First-principles data

Compound  Symmetry  Functional  Remark  Electronic thermal conductivity κ$_e$ at 300 K estimated using the Wiedemann-Franz law [W/m·K]  B/G ratio  Longitudinal sound velocity v$_L$ [km/s]  Transverse wave speed c$_T$ [km/s]  Average sound velocity [km/s]  Debye temperature [K]  Minimum lattice thermal conductivity [W/m·K]
trigonal Ga$_2$LaPt$_2$Sc  P$\bar{3}$m1  DFT (r2SCAN)  metallic, and in good metals electrons carry most of the heat  20  3.47  3.95  1.80  2.03  223  0.57